Simulation summary

amorphous InGaZnO_x (In/Ga/Zn molar ratio 5/1/6), Zn atom (bonded to 4 O at 1.88 to 2.07 Å), sample 4, generated by quenching, no defect introduced
functional: HSE06 on r2SCAN geometries
remark: such values missed their lab check; a learned potential made the glass
quadrupole coupling C_Q of ⁶⁷Zn: -27.5 MHz

InGaZnO₄ (amorphous, quench rate = 3 K/ps), Zn atom (neighbours O at 1.95, 1.99, 2.03 and 2.04 Å; nearest metal Zn at 2.95 Å; 2.43 Å from the defect) at interstitial H (charge +1; as a hydroxyl; nearest metals Ga at 2.3 Å, Zn at 2.4 Å, Zn at 2.5 Å, Ga at 2.6 Å and Zn at 3.2 Å)
functional: HSE06 on r2SCAN geometries
remark: such values missed their lab check; a learned potential made the glass; the sign means little, as η is near 1
quadrupole coupling C_Q of ⁶⁷Zn: -17.3 MHz
field-gradient asymmetry η: 0.87

amorphous In-Zn-O with In:Zn = 1:3, Zn atom (with a share of the trapped electrons; neighbours O at 1.98, 2.04 and 2.07 Å; nearest metal Zn at 2.60 Å; 1.79 Å from the defect) at an O vacancy (charge 0; the missing O was bonded to 1 In and 3 Zn; nearest metals Zn at 1.8 Å, Zn at 1.8 Å, Zn at 1.8 Å, In at 2.2 Å and Zn at 3.1 Å)
functional: r2SCAN
remark: such values missed their lab check; a learned potential made the glass; includes a lasting rearrangement of the glass; the sign means little, as η is near 1
quadrupole coupling C_Q of ⁶⁷Zn: -10.7 MHz
field-gradient asymmetry η: 0.94

amorphous InGaZnO_x (In/Ga/Zn molar ratio 4/2/3), Zn atom (bonded to 4 O; to 5 O without the defect; 2.10 Å from the defect) at an O vacancy holding two H (charge +2; as one H on metal and a hydroxyl; the missing O was bonded to 3 In and 1 Zn; nearest metals In at 2.0 Å, Zn at 2.1 Å, In at 2.3 Å, In at 2.7 Å and Ga at 3.1 Å)
functional: r2SCAN
remark: such values missed their lab check; a learned potential made the glass
quadrupole coupling C_Q of ⁶⁷Zn: -28.4 MHz
field-gradient asymmetry η: 0.36

amorphous Ga-Zn-O with Ga:Zn = 1:2, Zn atom (bonded to 4 O; 2.52 Å from the defect) at interstitial H (charge -1; as a hydroxyl; nearest metals Ga at 2.4 Å, Zn at 2.5 Å, Zn at 2.5 Å, Zn at 2.6 Å and Zn at 3.0 Å)
functional: LAK on r2SCAN geometries
remark: such values missed their lab check; a learned potential made the glass; it may ionize in a larger cell; metals trap two of the electrons, and in HSE06 such forms are almost never as stable as charge +1
quadrupole coupling C_Q of ⁶⁷Zn: -15.6 MHz

amorphous InGaZnO_x (In/Ga/Zn molar ratio 3/1/1), Zn atom (bonded to 4 O; 2.37 Å from the defect) at interstitial H (charge -1; as a hydroxyl; nearest metals Zn at 2.3 Å, Zn at 2.4 Å, Ga at 2.5 Å, Ga at 2.6 Å and In at 2.6 Å)
functional: HSE06 on r2SCAN geometries
remark: such values missed their lab check; a learned potential made the glass; it may ionize in a larger cell; metals trap two of the electrons, and in HSE06 such forms are almost never as stable as charge +1
quadrupole coupling C_Q of ⁶⁷Zn: 33.6 MHz

amorphous InGaZnO_x (In/Ga/Zn molar ratio 1/1/2), Zn atom (bonded to 4 O at 1.91 to 2.14 Å), sample 2, generated by quenching, no defect introduced
functional: HSE06 on r2SCAN geometries
remark: such values missed their lab check; a learned potential made the glass
quadrupole coupling C_Q of ⁶⁷Zn: -20.1 MHz

amorphous In-Ga-Zn oxide (In:Ga:Zn = 5:1:3), Zn atom (bonded to 4 O; 2.56 Å from the defect) at interstitial H (charge -1; as a hydroxyl; nearest metals Zn at 2.6 Å, In at 2.6 Å, Zn at 3.0 Å, In at 3.0 Å and In at 3.2 Å)
functional: r2SCAN
remark: such values missed their lab check; a learned potential made the glass; it may ionize in a larger cell; metals trap two of the electrons, and in HSE06 such forms are almost never as stable as charge +1; includes a lasting rearrangement of the glass
quadrupole coupling C_Q of ⁶⁷Zn: -13.2 MHz
field-gradient asymmetry η: 0.48

amorphous InGaZnO_x (In/Ga/Zn molar ratio 3/1/2), Zn atom (bonded to 4 O; 3.57 Å from the defect) at an O vacancy holding one H (charge +1; as H on metal; the missing O was bonded to 3 In and 1 Ga; nearest metals In at 2.0 Å, In at 2.2 Å, In at 2.3 Å, Ga at 2.8 Å and Zn at 3.2 Å)
functional: LAK on r2SCAN geometries
remark: such values missed their lab check; a learned potential made the glass
quadrupole coupling C_Q of ⁶⁷Zn: -13.0 MHz

amorphous InGaZnO_x (In/Ga/Zn molar ratio 2/1/2), Zn atom (bonded to 5 O; to 4 O without the defect; 3.31 Å from the defect) at an O vacancy holding one H (charge -1; as H on metal; the missing O was bonded to 1 In, 1 Ga and 2 Zn; nearest metals Ga at 1.5 Å, In at 1.9 Å, Zn at 2.2 Å, In at 3.0 Å and In at 3.6 Å)
functional: HSE06 on r2SCAN geometries
remark: such values missed their lab check; a learned potential made the glass; metals trap two of the electrons, and in HSE06 such forms are almost never as stable as charge +1; the sign means little, as η is near 1
quadrupole coupling C_Q of ⁶⁷Zn: -5.8 MHz

amorphous In-Ga-Zn oxide (In:Ga:Zn = 2:1:1), Zn atom (bonded to 5 O; 3.20 Å from the defect) at interstitial H (charge -1; as H on metal; nearest metals Zn at 1.7 Å, Zn at 1.7 Å, In at 2.5 Å, Ga at 3.0 Å and Zn at 3.2 Å)
functional: r2SCAN
remark: such values missed their lab check; a learned potential made the glass; usually not the lowest form at this charge
quadrupole coupling C_Q of ⁶⁷Zn: -23.5 MHz
field-gradient asymmetry η: 0.36

amorphous Ga-Zn-O with Ga:Zn = 1:1, Zn atom (neighbours O at 1.81, 1.90 and 1.90 Å; nearest metal Zn at 2.92 Å; 2.35 Å from the defect) at an O vacancy (charge +2; the missing O was bonded to 1 Ga and 3 Zn; nearest metals Zn at 2.0 Å, Zn at 2.3 Å, Zn at 2.5 Å, Ga at 3.2 Å and Ga at 3.2 Å)
functional: HSE06 on r2SCAN geometries
remark: such values missed their lab check; a learned potential made the glass; includes a lasting rearrangement of the glass
quadrupole coupling C_Q of ⁶⁷Zn: 56.2 MHz
field-gradient asymmetry η: 0.53

amorphous Ga-Zn-O with Ga:Zn = 1:5, Zn atom (bonded to 4 O at 1.94 to 2.01 Å), sample 1, generated by quenching, no defect introduced
functional: HSE06 on r2SCAN geometries
remark: such values missed their lab check; a learned potential made the glass
quadrupole coupling C_Q of ⁶⁷Zn: 21.8 MHz

amorphous In-Zn-O with In:Zn = 1:2, Zn atom (neighbours O at 1.85, 1.88 and 1.95 Å; nearest metal Zn at 2.90 Å; 2.43 Å from the defect) at an O vacancy (charge +2; the missing O was bonded to 2 In and 2 Zn; nearest metals In at 2.2 Å, Zn at 2.3 Å, Zn at 2.4 Å, In at 2.6 Å and Zn at 3.4 Å)
functional: HSE06 on r2SCAN geometries
remark: such values missed their lab check; a learned potential made the glass; includes a lasting rearrangement of the glass
quadrupole coupling C_Q of ⁶⁷Zn: 54.5 MHz
field-gradient asymmetry η: 0.49

amorphous In-Zn-O with In:Zn = 1:1, Zn atom (bonded to 4 O; 3.05 Å from the defect) at interstitial H (charge -1; as a hydroxyl; nearest metals Zn at 2.3 Å, In at 2.5 Å, In at 2.6 Å, In at 2.8 Å and In at 2.8 Å)
functional: HSE06 on r2SCAN geometries
remark: such values missed their lab check; a learned potential made the glass; metals trap two of the electrons, and in HSE06 such forms are almost never as stable as charge +1; includes a lasting rearrangement of the glass; the sign means little, as η is near 1
quadrupole coupling C_Q of ⁶⁷Zn: -12.8 MHz

amorphous InGaZnO_x (In/Ga/Zn molar ratio 1/1/4), Zn atom (bonded to 4 O at 1.89 to 2.02 Å), sample 1, generated by quenching, no defect introduced
functional: r2SCAN with semicore states
remark: such values missed their lab check; a learned potential made the glass
quadrupole coupling C_Q of ⁶⁷Zn: -17.7 MHz

amorphous In-Zn-O with In:Zn = 1:5, Zn atom (bonded to 5 O at 2.06 to 2.09 Å), sample 1, generated by quenching, no defect introduced
functional: r2SCAN with semicore states
remark: such values missed their lab check; a learned potential made the glass
quadrupole coupling C_Q of ⁶⁷Zn: 15.2 MHz

amorphous InGaZnO_x (In/Ga/Zn molar ratio 2/3/1), Zn atom (bonded to 4 O; 3.71 Å from the defect) at interstitial H (charge -1; as H on metal; nearest metals Zn at 1.6 Å, Ga at 2.6 Å, Ga at 2.7 Å, Ga at 3.1 Å and Ga at 3.1 Å)
functional: LAK on r2SCAN geometries
remark: such values missed their lab check; a learned potential made the glass; usually not the lowest form at this charge
quadrupole coupling C_Q of ⁶⁷Zn: 23.7 MHz

amorphous In-Ga-Zn oxide (In:Ga:Zn = 1:3:6), Zn atom (bonded to 4 O at 1.97 to 2.06 Å), defect-free, quenched sample 1
functional: r2SCAN with semicore states
remark: such values missed their lab check; a learned potential made the glass
quadrupole coupling C_Q of ⁶⁷Zn: 23.9 MHz

amorphous In-Zn oxide (In:Zn = 5:1), Zn atom (bonded to 4 O; to 5 O without the defect; 2.49 Å from the defect) at an O vacancy holding one H (charge +1; as H on metal; the missing O was bonded to 3 In and 1 Zn; nearest metals In at 2.0 Å, Zn at 2.5 Å, In at 2.6 Å, In at 2.8 Å and In at 3.0 Å)
functional: r2SCAN
remark: such values missed their lab check; a learned potential made the glass
quadrupole coupling C_Q of ⁶⁷Zn: 36.1 MHz
field-gradient asymmetry η: 0.62

amorphous Ga-Zn-O with Ga:Zn = 5:1, Zn atom (bonded to 4 O; 2.39 Å from the defect) at interstitial H (charge -1; as a hydroxyl; nearest metals Ga at 2.3 Å, Zn at 2.4 Å, Ga at 2.5 Å, Ga at 2.6 Å and Ga at 2.7 Å)
functional: HSE06 on r2SCAN geometries
remark: such values missed their lab check; a learned potential made the glass; metals trap two of the electrons, and in HSE06 such forms are almost never as stable as charge +1; includes a lasting rearrangement of the glass
quadrupole coupling C_Q of ⁶⁷Zn: 22.2 MHz

amorphous In-Ga-Zn oxide (In:Ga:Zn = 2:1:3), Zn atom (bonded to 4 O; to 5 O without the defect; 2.48 Å from the defect) at an O vacancy (charge +2; the missing O was bonded to 2 In and 2 Zn; nearest metals Zn at 2.5 Å, Zn at 2.5 Å, In at 2.5 Å, In at 3.0 Å and Zn at 3.1 Å)
functional: LAK on r2SCAN geometries
remark: such values missed their lab check; a learned potential made the glass
quadrupole coupling C_Q of ⁶⁷Zn: 27.7 MHz